According to PBEsol+D3, Au2 K1 Rb1 (Fm3̄m, No. 225) (-0.8% biaxial strain parallel to (001)) has a strain energy per atom of 0.324 meV/atom and a mean in-plane stress (negative in compression) of -0.203 GPa.